Calculated properties

ordered Ga0.5Al0.25In0.25As0.5Sb0.5 (C2/m) by PBEsol => E_mix (ref. GaAlAsSb and GaInAsSb, both P2/m) -2.925 meV per atom
Ga4AlIn3As4Sb4 (Cm) by PBEsol => E_mix (ref. GaAlAsSb and GaInAsSb, both P2/m) 0.416 meV per atom